Calculated properties

w-AlN, V_N-Hf_Al associate, charge +1, spin 1/2, about Cs symmetry by HSE06 => N↑ − N↓ summed over all Al atoms 0.39 electrons, N↑ − N↓ summed over all Hf atoms 0.36 electrons, N↑ − N↓ summed over all N atoms 0.25 electrons